Simulation summary

[PET-OMAD-S (machine-learned potential)] MoN [P63/mmc], -1.6% biaxial strain in the (0001) plane: lowest optical phonon at the zone centre (negative if imaginary) = 122.2 cm⁻¹
[MACE-MPA-0 (machine-learned potential)] Sr2ZrNbO6 [Pmm2]: lowest optical phonon at the zone centre (negative if imaginary) = -49.99 cm⁻¹
[r²SCAN] CoNiAl2 [P4/mmm, #123]: lowest optical phonon at the zone centre (negative if imaginary) = 192.6 cm⁻¹
[PET-MAD-S 1.6+D3(BJ) (machine-learned potential)] LiGaAsCl [I212121], -1% biaxial strain in the (010) plane: lowest optical phonon at the zone centre (negative if imaginary) = 84.79 cm⁻¹
[revPBE+D3(BJ)] β-lithium antimonide: lowest optical phonon at the zone centre (negative if imaginary) = 227.2 cm⁻¹
[SevenNet-0 (machine-learned potential)] Be4CdS5 [I-4m2, #119]: lowest optical phonon at the zone centre (negative if imaginary) = 55.29 cm⁻¹
[GGA-PBEsol] In3AsSb2 [Imm2, #44], at 1 GPa: lowest optical phonon at the zone centre (negative if imaginary) = 38.56 cm⁻¹
[SevenNet-0 (machine-learned potential)] NbZr3O8 [Pmm2]: lowest optical phonon at the zone centre (negative if imaginary) = 92.05 cm⁻¹
[DFT-LDA] bismuth monotelluride [Fm-3m, #225], +1% biaxial strain in the (110) plane: lowest optical phonon at the zone centre (negative if imaginary) = 101.0 cm⁻¹
[GGA-PBE] Li2ClF [P4/mmm, #123], +3% uniaxial strain along [100]: lowest optical phonon at the zone centre (negative if imaginary) = -258.1 cm⁻¹, mean electronic relative permittivity = 2.518, long-wavelength refractive index (mean over directions) = 1.587
[GGA-PBE] Ga3AlAs4 [Pmm2, #25], +2% biaxial strain in the (100) plane: lowest optical phonon at the zone centre (negative if imaginary) = 72.45 cm⁻¹
[AM05] rock-salt HfC [Fm-3m], +1.5% uniaxial strain along [001], other dimensions held (remark: doubtful: the differences between the cells may be largely numerical noise or rounding): lowest optical phonon at the zone centre (negative if imaginary) = 411.1 cm⁻¹
[PET-OMat-S (machine-learned potential)] rammelsbergite (NiAs2) [Pnnm], +2.4% uniaxial strain along [010]: lowest optical phonon at the zone centre (negative if imaginary) = 122.3 cm⁻¹
[GGA-PBEsol] Al3As2Sb [P3m1]: lowest optical phonon at the zone centre (negative if imaginary) = 50.49 cm⁻¹
[GGA-PBEsol] HfZrS4, 2D sheet, +0.8% uniaxial strain along a shortest lattice vector: lowest optical phonon at the zone centre (negative if imaginary) = 57.06 cm⁻¹
[r2SCAN+D3(BJ)] tetragonal perovskite barium titanate, +2.4% biaxial strain in the (100) plane, other dimensions held: lowest optical phonon at the zone centre (negative if imaginary) = -230.8 cm⁻¹
[PET-OMat-S (machine-learned potential)] PbVNAs [P3m1, #156]: lowest optical phonon at the zone centre (negative if imaginary) = 22.73 cm⁻¹
[GGA-PBEsol] Ti2NbPt [Fm-3m]: lowest optical phonon at the zone centre (negative if imaginary) = 167.8 cm⁻¹
[PET-OMat-S (machine-learned potential)] ScAg2 [I4/mmm], +0.5% uniaxial strain along [110]: lowest optical phonon at the zone centre (negative if imaginary) = 116.0 cm⁻¹
[GGA-PBEsol] antifluorite sodium selenide [Fm-3m, #225], +1% biaxial strain in the (110) plane: lowest optical phonon at the zone centre (negative if imaginary) = 152.9 cm⁻¹, mean electronic relative permittivity = 3.973, long-wavelength refractive index (mean over directions) = 1.993
[r²SCAN] B8 barium oxide, +1% biaxial strain in the (0001) plane: lowest optical phonon at the zone centre (negative if imaginary) = 76.83 cm⁻¹, mean electronic relative permittivity = 4.157, long-wavelength refractive index (mean over directions) = 2.039, birefringence (extraordinary less ordinary index) = 0.038 [measured: unstrained BaO (Fm-3m): refractive index = 1.98 (at 589.3 nm, 293 K); unstrained BaO (rock-salt, Fm-3m): electronic permittivity = 3.8]
[SevenNet-0 (machine-learned potential)] damiaoite (PtIn2), at 2 GPa: lowest optical phonon at the zone centre (negative if imaginary) = 112.2 cm⁻¹
[GFN1-xTB (tight binding)] W2Mo2Se7Te [P3m1]: lowest optical phonon at the zone centre (negative if imaginary) = 14.71 cm⁻¹
[GGA-PBEsol] NbWS4, 2D sheet: lowest optical phonon at the zone centre (negative if imaginary) = 133.5 cm⁻¹
[PET-OMat-S (machine-learned potential)] Nb4MoCN4 [R3m, #160]: lowest optical phonon at the zone centre (negative if imaginary) = 78.88 cm⁻¹
[BLYP+D3] beta-gallium selenide [P63/mmc, #194]: lowest optical phonon at the zone centre (negative if imaginary) = 26.57 cm⁻¹
[GGA-PBE] AlNbC2 [R-3m, #166]: lowest optical phonon at the zone centre (negative if imaginary) = 108.3 cm⁻¹
[GGA-PBE] NbSi [Cmmm, #65]: lowest optical phonon at the zone centre (negative if imaginary) = -74.75 cm⁻¹
[GFN1-xTB (tight binding)] InGa3Al2P6 [Pm]: lowest optical phonon at the zone centre (negative if imaginary) = 56.41 cm⁻¹
[GGA-PBE] SnGe [P63mc, #186], +1.2% biaxial strain in the (11-20) plane: lowest optical phonon at the zone centre (negative if imaginary) = 39.23 cm⁻¹
[r²SCAN] GaAl3N4 [Pmm2, #25]: lowest optical phonon at the zone centre (negative if imaginary) = 198.8 cm⁻¹
[GGA-PBEsol] Ge3SiO8 [Cmmm, #65], +2% biaxial strain in the (001) plane: lowest optical phonon at the zone centre (negative if imaginary) = 173.2 cm⁻¹, mean electronic relative permittivity = 4.190, long-wavelength refractive index (mean over directions) = 2.047